Calculated properties

PET-OMat, by classical dynamics predicts that NpPt2Ge2 in P21/c (temperature: 1200) has an average linear CTE (300–1200 K, MD with a universal MLIP) of 16.0 ppm/°C.
PET-OMat, by classical dynamics gives URhGe in P-62m (temperature: 1200) an average linear CTE (300–1200 K, MD with a universal MLIP) of 13.6 ppm/°C.